Computed values

At the LAK on r2SCAN geometries level, an O atom (bonded to 1 In, 1 Ga and 2 Zn; 3.89 Å from the defect) at interstitial H (charge +1; as a hydroxyl; nearest metals Zn at 2.3 Å, In at 2.5 Å, Zn at 2.8 Å, In at 2.9 Å and Zn at 3.1 Å) in a-InGaZnO₄ model prepared by cooling at 270 K/ps (remark: such values missed their lab check; a learned potential made the glass; the sign means little, as η is near 1) shows a ¹⁷O quadrupole coupling C_Q (eQV_zz/h) of -2.07 MHz.